{"compound": "fluorinated monoclinic HfO₂(1̄11) with a surface F density of 18.3 × 10¹⁴ cm⁻²", "system": "surface Hf atom (bonded to 7 O and F; 5.5 Å below the adsorbate-free surface's top heavy atom) beside intact adsorbed HfI4, coverage 0.76 per nm²", "method": "PBEsol ΔSCF on r²SCAN+rVV10 geometries", "remark": "its lab check passed, but had no case like this; the surface is metastable, as it has a lower form; at best metastable, as a reacted form is lower; a bond of the surface opens; less sure for a transition metal in a compound", "ΔEB(Hf 4f7/2) relative to the substrate line [eV]": -0.07}